Simulation summary

[DFT-PBEsol] intermetallic Ag2Ni (P-3m1), same cell size and shape as Pt2Ni: reflectance at 589 nm = 63.78 %, refractive index at 589 nm = 2.224, extinction coefficient at 589 nm = 3.764, refractive index at 193 nm = 1.247, extinction coefficient at 193 nm = 1.448
[r2SCAN+rVV10] Hg3BiI3 (Pm), -4.5% uniaxial strain along [010]: reflectance at 589 nm = 30.77 %, refractive index at 589 nm = 3.230, extinction coefficient at 589 nm = 0.878, refractive index at 193 nm = 1.667, extinction coefficient at 193 nm = 1.690
[MS-B86bl] A7 P, (0001) in-plane biaxial strain of -3%, no out-of-plane cell relaxation: reflectance at 589 nm = 61.39 %, refractive index at 589 nm = 5.097, extinction coefficient at 589 nm = 3.954, refractive index at 193 nm = 1.424, extinction coefficient at 193 nm = 3.386; vs observed: unstrained P (I-43m): refractive index = 2.1442 (at 589 nm, isotropic form)
[DFT-PBEsol] MgHg5Se6 (magnesium mercury selenide) (R32), same cell size and shape as MgPb5Se6: reflectance at 589 nm = 37.75 %, refractive index at 589 nm = 3.193, extinction coefficient at 589 nm = 1.714, refractive index at 193 nm = 1.516, extinction coefficient at 193 nm = 1.660
[GW (G0W0@HSE06)] Cl3Ge (R-3) (remark: doubtful: the result may owe much to the strain of another method's geometry): reflectance at 589 nm = 6.033 %, refractive index at 589 nm = 1.651, refractive index at 193 nm = 1.916, extinction coefficient at 193 nm = 0.000
[DFT-r2SCAN] Ti2Pt8Zn3InGa2 (I4/mmm): reflectance at 589 nm = 54.05 %, extinction coefficient at 589 nm = 3.078, extinction coefficient at 193 nm = 2.071
[DFT-PBEsol] intermetallic VPt (Pm-3m), same cell size and shape as TiPt (remark: doubtful: two programs disagree under PBEsol): reflectance at 589 nm = 51.13 %, refractive index at 589 nm = 1.620, refractive index at 193 nm = 1.549, extinction coefficient at 193 nm = 2.100
[r2SCAN+D3(BJ)] Al2NP (R3m): reflectance at 589 nm = 22.83 %, refractive index at 589 nm = 2.828, extinction coefficient at 589 nm = 0.081, refractive index at 193 nm = 2.554, extinction coefficient at 193 nm = 2.459
[DFT-r2SCAN] intermetallic Nb5Mo3 (P4/mmm), under an applied pressure of 5 GPa: reflectance at 589 nm = 59.65 %, refractive index at 589 nm = 3.485, extinction coefficient at 589 nm = 3.799, refractive index at 193 nm = 0.995, extinction coefficient at 193 nm = 3.098
[DFT-r2SCAN] In2Ga2AsSb3 (P4mm): reflectance at 589 nm = 76.63 %, refractive index at 589 nm = 2.765, extinction coefficient at 589 nm = 5.757, refractive index at 193 nm = 0.936, extinction coefficient at 193 nm = 2.210
[DD-r2SCANH] BaSr3O8 (barium strontium oxide) (Pmm2), +2.25% [001]/[100] shear strain: reflectance at 589 nm = 4.962 %, refractive index at 589 nm = 1.573, extinction coefficient at 589 nm = 0.000, refractive index at 193 nm = 1.754, extinction coefficient at 193 nm = 0.006
[DFT-PBEsol] IrB2 (Pmmn), at 15 GPa: reflectance at 589 nm = 55.41 %, refractive index at 589 nm = 2.232, extinction coefficient at 589 nm = 3.095, refractive index at 193 nm = 2.376, extinction coefficient at 193 nm = 1.753
[HSE06+BSE] monoclinic CaGe2O5, under an applied pressure of 16 GPa: reflectance at 589 nm = 10.26 %, refractive index at 589 nm = 1.942
[GAM] MnRh3O8 (manganese rhodium oxide) (R-3m) (remark: doubtful): reflectance at 589 nm = 23.09 %, refractive index at 589 nm = 2.550, extinction coefficient at 589 nm = 0.812, refractive index at 193 nm = 1.338, extinction coefficient at 193 nm = 2.052
[SCAN] ZrRuSi (zirconium ruthenium silicide) (P-62m): reflectance at 589 nm = 53.37 %, refractive index at 589 nm = 4.373, extinction coefficient at 589 nm = 2.940, refractive index at 193 nm = 1.768, extinction coefficient at 193 nm = 1.845
[DFT-PBEsol] bcc Nb, biaxially strained by -0.8% in the (110) plane: reflectance at 589 nm = 56.23 %, extinction coefficient at 589 nm = 3.362, refractive index at 193 nm = 0.738, extinction coefficient at 193 nm = 2.764; vs observed: unstrained Nb (Im-3m): refractive index = 2.83 (at 632.8 nm)
[DFT-r2SCAN] intermetallic Ir7Hg (Fm-3m), biaxially strained by -1% in the (111) plane: reflectance at 589 nm = 75.66 %, refractive index at 589 nm = 2.424, extinction coefficient at 589 nm = 5.303, refractive index at 193 nm = 1.179, extinction coefficient at 193 nm = 1.835
[DFT-r2SCAN] intermetallic Re2Ir3Zn (P4/mmm): reflectance at 589 nm = 61.28 %, refractive index at 589 nm = 4.085, extinction coefficient at 589 nm = 4.042, refractive index at 193 nm = 1.453, extinction coefficient at 193 nm = 2.510
[DFT-PBEsol] HfTaGe (hafnium tantalum germanide) (P4/nmm): reflectance at 589 nm = 51.44 %, refractive index at 589 nm = 3.344, refractive index at 193 nm = 1.942, extinction coefficient at 193 nm = 2.314
[r2SCAN0] Cd3MgSe2Te2 (Cmm2): reflectance at 589 nm = 17.56 %, refractive index at 589 nm = 2.443, refractive index at 193 nm = 2.706, extinction coefficient at 193 nm = 2.030
[DFT-r2SCAN] L10 IrNb, under uniaxial strain of +1% in the [001] direction: reflectance at 589 nm = 55.28 %, refractive index at 193 nm = 1.306, extinction coefficient at 193 nm = 2.830
[DFT-PBEsol] Ca2SnBiO6 (calcium tin bismuth oxide) (R3): reflectance at 589 nm = 20.94 %, refractive index at 589 nm = 2.374, extinction coefficient at 589 nm = 0.792, refractive index at 193 nm = 2.469, extinction coefficient at 193 nm = 1.015
[DFT-PBEsol] PdNi2B (palladium nickel boride) (Cmcm), (001) in-plane biaxial strain of +1%, no out-of-plane cell relaxation: reflectance at 589 nm = 63.58 %, refractive index at 589 nm = 2.124, extinction coefficient at 589 nm = 3.683, refractive index at 193 nm = 1.507, extinction coefficient at 193 nm = 1.781
[DFT-r2SCAN] As2FeN2SnTh2 (P-4m2): reflectance at 589 nm = 39.15 %, refractive index at 589 nm = 3.964, extinction coefficient at 589 nm = 1.189, refractive index at 193 nm = 1.421, extinction coefficient at 193 nm = 2.285